Computed values

## Pb₂MnTeO₆ (#12)
r2SCAN+U results
net magnetic moment: 0.00 μB per atom